DFT results

Q: What does ωB97M-V//ωB97X-D3(BJ) give for the reaction SFBr⁺(g) → SBr⁺(g) + F(g) (remark: not checked against measurements)?
A: The energy of dissociation at 0 K is 3.40 eV.

Task: estimate the HSE06 on r2SCAN geometries result for an O atom (bonded to 4 In; 3.27 Å from the defect) at an O vacancy (charge +2; the missing O was bonded to 3 In; nearest metals In at 2.1 Å, In at 2.5 Å, In at 3.3 Å, In at 3.4 Å and In at 3.5 Å) in amorphous-phase In2O3 (remark: such values missed their lab check; a learned potential made the glass; includes a lasting rearrangement of the glass; the sign means little, as η is near 1).
Answer: electric quadrupole coupling constant C_Q of the O-17 nucleus 3.01 MHz

Q: What does r2SCAN+rVV10 give for SiMe3Cl adsorbed on bare cubic TaN(100), distorted (not dissociated, surface concentration 0.65E14 cm-2) (remark: the thin slab distorts; the surface is metastable, as it has a lower form; at best metastable, as a reacted form is lower in r2SCAN+rVV10)?
A: The net Bader charge of the adsorbate is -0.02 e and the ΔWF on adsorption is -0.73 eV.

Q: What does HSE06 give for Sb on S's site in free-standing monolayer 1T-SnS2 (remark: such values missed their lab check)?
A: The transition level ε(0/-) measured from the VBM is 1.54 eV, the transition level ε(0/-) measured down from the CBM is 0.98 eV and the Fermi-level position of the 0/-1 charge-state transition, with the vacuum level as zero is -5.90 eV.

Q: What does PBEsol ΔSCF on r2SCAN+rVV10 geometries give for a surface Hf atom (bonded to 6 O, and to F of the adsorbate; 1.3 Å below the adsorbate-free surface's top heavy atom) beside reacted HF (split into F (on Hf) and H (on O)) on clean (-111)-oriented monoclinic HfO2 surface (adsorbed at a surface density of 0.76 × 10¹⁴ per cm²) (remark: its lab check passed, but had no case like this; its calibration, in a metal, may not carry over; other products may be lower; less sure for a transition metal in a compound)?
A: The Hf 4f7/2 binding energy (referenced to the vacuum level of the adsorbate-free surface, calibrated to one measured line) is 21.20 eV.

Task: estimate the RPBE//r2SCAN+rVV10 result for the ligand transfer F* + Hhfac → hfac* + HF, which hands hfac to a top Zr atom (originally bonded to 5 F and 3 O) on fluorinated monoclinic ZrO2(-111), with 18.0 F per nm² (1.33 nm² cell) (remark: not checked against measurements; includes a rearrangement after desorption; the starting site has a lower form; the surface is metastable, as it has a lower form).
Answer: product desorption energy -0.84 eV

Task: estimate the r2SCAN result for an O vacancy with added H near the interface of amorphous Al2O3 on bixbyite In2O3(001) (4.7 Å into the bixbyite In2O3 from interface 1) (remark: one site in one model; the passivant doesn't stay bonded at the defect; its depth differs with its charge; the same calculation in HSE06 missed its lab check).
Answer: ε(+3/+1) − E_VBM of bixbyite In2O3 1.31 eV

Task: estimate the r2SCAN (VASP) result for B on Si's site at the quadruple Shockley stacking fault (4,4) on (0001) in carborundum (SiC) [P63mc] (4H polytype, Zhdanov notation read toward the Si face, charge state -1, relative to its bulk h site on the lower-energy side of the polar fault) (remark: not checked against measurements; uncertain by about 0.01 eV from the potential step across the fault).
Answer: site energy E_site in hexagonal (ABA) stacking at a distance of 0.9 Å from the central plane of the fault in the anion-face direction 0.130 eV, site energy at 1.6 Å from the fault center toward the cation face (cubic stacking) 0.164 eV, segregation energy E_seg (negative if favorable) in locally cubic stacking, 3.5 Å from the fault center on the anion-face side 0.173 eV, site energy at 4.1 Å from the fault center toward the cation face (cubic stacking) 0.106 eV and segregation energy E_seg (negative if favorable) in locally cubic stacking, 13.5 Å from the fault center on the anion-face side 0.290 eV

Q: What does LAK on r2SCAN geometries give for an In atom (neighbours O at 2.07, 2.11, 2.16, 2.16 and 2.21 Å; nearest metal Ga at 2.99 Å; 7.29 Å from the defect) at an O vacancy holding one H (charge 0; as H on metal; the missing O was bonded to 1 In, 1 Ga and 1 Zn; nearest metals Ga at 1.7 Å, Zn at 1.9 Å, Zn at 2.9 Å, In at 3.1 Å and In at 3.6 Å) in InGaZnO4 (amorphous, low density, 5.24 g/cm³) (remark: not checked against measurements; a learned potential made the glass; it may ionize in a larger cell; the isotropic part lacks core polarization)?
A: The isotropic hyperfine constant A_iso of ¹¹⁵In is 128 MHz, the principal value of A(¹¹⁵In) with the smallest magnitude is 126 MHz, the ¹¹⁵In HFCC (intermediate-magnitude principal component) is 128 MHz and the ¹¹⁵In hyperfine coupling tensor principal component (largest in magnitude) is 129 MHz.

Task: estimate the HSE06 ΔSCF on r2SCAN geometries result for a Ga atom (with a share of the trapped electrons; neighbours O at 1.86, 1.89 and 1.90 Å; nearest metal Zn at 2.66 Å; 1.41 Å from the defect) at an O vacancy (charge 0; the missing O was bonded to 2 Ga and 1 Zn; nearest metals Ga at 1.4 Å, Ga at 1.6 Å, Zn at 1.7 Å, Ga at 3.1 Å and Ga at 3.5 Å) in amorphous In-Ga-Zn oxide (In:Ga:Zn = 1:1:4) (remark: not checked against measurements; a learned potential made the glass).
Answer: Ga 2p core-level binding energy shift relative to the Ga average in the defect-free film -0.30 eV

Task: estimate the scalar-relativistic r2SCAN result for a two-atom system of uncharged He and Na in free space (lowest electronic state found, positive when Na carries the partial positive charge).
Answer: dipole at 2 Å internuclear separation -2.33 D, dipole at 2.2 Å internuclear separation -2.03 D, dipole at 2.4 Å internuclear separation -1.71 D, dipole at 2.6 Å internuclear separation -1.39 D, dipole at 2.8 Å internuclear separation -1.11 D and dipole at 3 Å internuclear separation -0.86 D

Task: estimate the transition-state theory on optB88-vdW//r2SCAN+rVV10 result for the reaction [CH3O3S]* + HfCp(NMe2)3 → NMe2* + [CH3O3S]Hf(C5H5)(NMe2)2* (HfCp(NMe2)3 = (cyclopentadienyl)tris(dimethylamido)hafnium) at a full inhibitor layer of methanesulfonic acid (bound by MeSO3H → CH3SO3* + ½ H2; 5.7 per nm²), less one molecule per cell, on bare ruthenium(0001) (at a gas pressure of 10 Pa, in a 1.57 nm² simulation cell) (remark: not checked against measurements; from a constrained structure, not a true saddle; the final products' energy is unknown; with estimated vibrations).
Answer: log10 of the site-normalized net reaction rate in s⁻¹ at 150 °C, with competing channels neglected -30.9, log10 of the site-normalized net reaction rate in s⁻¹ at 250 °C, with competing channels neglected -26.3 and log10 of the site-normalized net reaction rate in s⁻¹ at 350 °C, with competing channels neglected -23.2

Q: What does r2SCAN + SOC give for Rb5Cd2Tl11 intermetallic [Amm2] (at the r2SCAN equilibrium geometry, lattice constants ordered a < c < b)?
A: The ρλ along the a axis at constant λ is 47.7 ×10⁻¹⁶ Ω m², the (ρ₀λ)_b, constant mean free path is 387 ×10⁻¹⁶ Ω m², the ρ₀λ product along c (constant mean free path approximation) is 416 ×10⁻¹⁶ Ω m² and the resistivity × mean free path (constant MFP, based on direction-averaged conductivity) is 116 ×10⁻¹⁶ Ω m².

Task: estimate the RPBE//rev-vdW-DF2 result for the reaction WH2(Cp)* → WH2* + (Cp)* on W(110) (remark: DFT didn't follow the whole path).
Answer: forward barrier Ea,fwd, referenced to the adsorbed reactant 2.11 eV

Task: estimate the harmonic transition-state theory on RPBE//rev-vdW-DF2 result for cyclo[CH2CH2CH2CH2CH2](ads) → cyclo[CH2CH2CH2CH2CH](ads) + H(ads) over Si-terminated Mo3Si (110) (remark: the barrier may be too low, as DFT didn't follow the whole path).
Answer: 300 °C reverse rate constant per site at unit coverages, log10(k/s⁻¹) 6.3 and log10 of the reactive uptake coefficient per gas-surface collision at T = 300 °C -17.4

Task: estimate the optB88-vdW//rev-vdW-DF2 result for CCC adsorbed on Si-terminated NiSi2(111) (remark: the same calculation in rev-vdW-DF2 missed its lab check).
Answer: formation energy relative to CH4(g) and H2(g) 6.65 eV